First-principles data

Ta(CH3OH)(CH3O)(NH2) adsorbed on N-terminated ε-TaN(10-11) by rev-vdW-DF2 -> d_min(Ta–N), adsorbate Ta to surface N 2.00 Å, d_min(Ta_ads-Ta_surf) 2.85 Å, d_min(N–Ta), adsorbate N to surface Ta 2.17 Å, longest Ta-O bond length in the adsorbate 2.27 Å, longest C-O bond length in the adsorbate 1.45 Å, Ta–N bond length in the adsorbate 2.18 Å